DFT results

PBE0@PBE predicts that an atomically thin sheet of 3R-MoTe2 (4 layers) (remark: doubtful) has an ionization potential (IP) of 5.24 eV. When MoTe2 (P63/mmc) is measured, the ionisation energy is 4.9 eV ((0001) face, photoemission).